Computed values

trigonal Nb2Ru (P-3m1, #164)
functional: DFT-HSE06
energy of formation: -0.38 eV per atom

orthorhombic sodium thiophosphate (Na3PS4) (Pmn2_1, #31)
functional: MACE-MPA-0 (machine-learned potential)
energy of formation: -0.86 eV per atom

orthorhombic ordered Ta0.5Nb0.5P (Pmm2, #25)
functional: WC
remark: doubtful: it includes the strain energy of another functional's geometry
energy of formation: -1.06 eV per atom

trigonal TiZrSe3Te (P3m1, #156)
functional: DFT (LDA)
energy of formation: -1.12 eV per atom

TaAsO5 (P4/nmm)
functional: DFT-HSE06
energy of formation: -2.10 eV per atom

tetragonal ZnPbSb2 (I-42d, #122)
functional: DFT-PBEsol
energy of formation: 0.10 eV per atom

tetragonal Be2Zn3S4Se (I-4m2, #119)
functional: DFT-r2SCAN
energy of formation: -1.01 eV per atom

TaW2MoP4 (Amm2)
functional: DFT (LDA)
energy of formation: -0.73 eV per atom

rhombohedral CaCuZn2 (R3m, #160)
functional: DFT-PBEsol
energy of formation: -0.18 eV per atom

monoclinic YAgSe2 (C2/m, #12)
functional: DFT-PBEsol
energy of formation: -1.21 eV per atom

tetragonal LaCoNiAs2 (I-4m2, #119)
functional: DFT-HSE06
remark: doubtful
energy of formation: -0.92 eV per atom

monoclinic CdGe2I6 (C2/m, #12)
functional: SCAN+rVV10
energy of formation: -0.67 eV per atom